Formula  Symmetry  Case  Theory  Remark  Result  lab value
CsF₆HfTl  No. 149  -  vdW-DF3-opt2  -  V/N 22.7 Å^3/atom  -
hexagonal BMg₃N₃  -  +1.6% isotropic strain within the (101̄0) plane  HSE06  -  calculated smallest direct gap 2.580 eV; ΔE vs. the undeformed cell 3.842 meV atom⁻¹; average in-plane stress (tensile positive) 3.074 GPa  -
CsKPbF6  P312  -  GGA-PBEsol  -  incompressibility 16 GPa  -
AsPbTi₂Zr₂  No. 107  -  GGA-PBEsol  -  enthalpy of formation -0.62 eV/atom  -
CoMnNi₄  No. 25  -  optB88-vdW  -  electronic DOS in a window of about ±0.4 eV centered on the Fermi energy 1.406 states/eV per atom; degree of spin polarisation around EF -29.36 %; maximum site-projected spin moment 2.952 μ_B  -
BaCu₂InS₄  No. 23  -  HISS  -  calculated E_gap 0.00 eV  -
wurtzite BeO  No. 186  under 6 GPa  PET-OMat-S+D3(BJ) (machine-learned potential)  -  lattice thermal conductivity (κxx + κyy + κzz)/3 at room temperature 414.2 W/m-K; κL perpendicular to c at room temperature 416.4 W/m-K; lattice thermal conductivity κL along c at room temperature 409.7 W/m-K; orientation-averaged phonon thermal conductivity at room temperature for isotopically pure material 421.8 W/m-K  BeO (P63mc) at ambient pressure: thermal conductivity 250 W/(m K) (substrate), thermal conductivity 210 W/(m K) (300 K); BeO (bromellite, P63mc) at ambient pressure: thermal conductivity 370 W/(m K) (in the basal plane)
ordered ZnSe₀.₁₂₅Te₀.₈₇₅  No. 111  -  Stillinger-Weber (force field)  -  polycrystalline shear modulus in the Voigt-Reuss-Hill approximation 22.45 GPa; Young's modulus E in the Hill approximation 59.56 GPa; elastic modulus C11 81.09 GPa; elastic modulus C12 44.42 GPa; elastic modulus C13 45.35 GPa; elastic modulus C33 81.58 GPa  -
Ba₄BiBrSTe  No. 119  -  MS1  -  calculated E_gap 0.86 eV  -
STi  No. 194  [112̄0]–[11̄00] shear strain: +1.5%  LDA  -  electronic DOS in a window of about ±0.2 eV centered on the Fermi energy 0.550 states/eV per atom; ⟨vF⟩ 2.795 10⁵ m/s; ΔE vs. the undeformed cell 0.600 meV atom⁻¹; stress in shear 1.021 GPa  -
VReSb4  Cm  -  HSE06  -  electronic DOS in a window of about ±0.2 eV centered on the Fermi energy 0.179 states/eV per atom  -
As₂In₃  No. 166  -  GGA-PBEsol  -  electronic DOS in a window of about ±0.2 eV centered on the Fermi energy 0.351 states/eV per atom; polycrystalline shear modulus in the Voigt-Reuss-Hill approximation 25.60 GPa; Young's modulus E in the Hill approximation 66.90 GPa; elastic modulus C11 92.31 GPa; elastic modulus C12 40.91 GPa; elastic modulus C13 41.57 GPa  -
BrCl₃F₄Rb₂Sc₂  No. 107  -  r²SCAN+D3(BJ)  -  V/N 23.5 Å^3/atom  -
Ba₂Bi₂O₅  No. 123  -  optB88-vdW  doubtful: it includes the strain energy of another functional's geometry  enthalpy of formation -2.12 eV/atom  -
Ag₅Pd  No. 65  +1.6% isotropic strain within the (100) plane  r²SCAN  -  V/N 17.0 Å^3/atom  -
ordered Ga₀.₄Al₀.₆As  No. 8  -  SevenNet-0 (machine-learned potential)  -  θD from elastic constants 314.7 K  -